Calculated properties

Be diffusion along the Σ11 (113)[1-10] symmetric tilt grain boundary in fcc Rh by RPBE (remark: the same calculation in r2SCAN missed its lab check) => Em(Be_Rh–V_Rh) along [1-10] 1.01 eV, Em(Be_Rh–V_Rh) along [33-2] 1.22 eV, Em(Be_i) along [1-10], interstitial or interstitialcy 2.26 eV, Em(Be_i) along [33-2], interstitial or interstitialcy 2.60 eV
4H-SiC, substitutional vanadium on the silicon site complexed with substitutional beryllium on the silicon site, 4H polytype, charge -1, on the Si site with 4 C at 1.88 to 1.89 Å and the Si site with 4 C at 1.89 to 1.90 Å, atom: Be with 4 C at 1.86 to 2.05 Å, part of the defect by HSE06 ΔSCF on r2SCAN geometries (remark: such values missed their lab check, which had only other elements) => Be 1s BE shift referenced to the beryllium-on-silicon defect with charge -2 0.79 eV
c-Si, vanadium in an interstitial position complexed with gold on a lattice site, spin state with total moment 2 μB for defect charge +2 and 1 μB for defect charge +1 by HISS (remark: may be a broken-symmetry spin state; such barriers missed their lab check, and real ones can be far lower) => classical hole trapping barrier from configuration-coordinate potential energy curves, defect charge +1 before capture 0.01 eV, activation barrier for capture of a hole at charge +1, Marcus model 0.01 eV
glassy SiO_x at x = 1.75 (Si40O70 structural model), reaction Si-Si + HCl → Si-Cl + H-Si of one molecule with one Si-Si bond, at one representative 2.29 Å bond, attacked Si coordinated to 3 O and 1 Si, leaving Si coordinated to 3 O and 1 Si at 108°, 109° and 111° to that bond by PBE0-D3(BJ) on r2SCAN+rVV10 geometries (remark: the same calculation in r2SCAN+rVV10 missed its lab check on reaction energies; the glass is a bond-switching model) => ΔrE relative to the infinitely separated molecule and glass, negative if exoergic 0.53 eV
reaction MoCp(CO)2(NO)* → MoCp(CO)2* + NO* on Mo(110) precovered with 11.4 O per nm², periodic surface cell of 1.75 square nanometres by RPBE//rev-vdW-DF2 (remark: the layer rearranges into a higher form than its reference, and a lower one may exist; the layer has a lower arrangement that the search missed) => reaction barrier measured from the adsorbed reactant 0.75 eV
SiMe3Cl adsorbed on bare β-Si3N4(10-10), coverage 0.76 per nm², reacted: split into SiC3H9 (on N) and Cl (on Si), 1 Si-Cl bond opened by r2SCAN+rVV10 (remark: not checked against measurements; other products may be lower) => energy of reactive adsorption from the gas phase, negative for exothermic adsorption -3.87 eV
c-BN, substitutional chromium on the boron site (CrB), charge -1, spin 2, about Cs symmetry, nucleus: B with 4 N at 1.51 to 1.58 Å, 2.61 Å from the atom with the most spin, mean of 2 alike by PBEsol on HSE06 geometries => isotropic component of the boron-11 hyperfine interaction 4.41 MHz, axial part b of the boron-11 hyperfine tensor (where A∥ = a + 2b) 1.08 MHz, e²qQ/h for ¹¹B -0.38 MHz, spin-up minus spin-down electron count in the atom's Voronoi cell 0.027 electrons
In-Ga-O in the amorphous phase (In:Ga at. ratio 1:5), O atom (of a hydroxyl; neighbours Ga at 1.91 Å (which has 4 O), Ga at 2.03 Å (5 O); H at 1.005 Å; 1.0 Å from the defect) at interstitial H (charge -1; as a hydroxyl; nearest metals Ga at 2.5 Å, Ga at 2.5 Å, Ga at 2.6 Å, Ga at 2.6 Å and Ga at 2.9 Å) by LAK ΔSCF on r2SCAN geometries (remark: a learned potential made the glass; metals trap two of the electrons, and in HSE06 such forms are almost never as stable as charge +1; includes a lasting rearrangement of the glass; without the cell's charged background, about 0.2 eV higher per unit of positive charge) => O 1s XPS binding energy shift vs. the mean over O atoms in the defect-free film 1.30 eV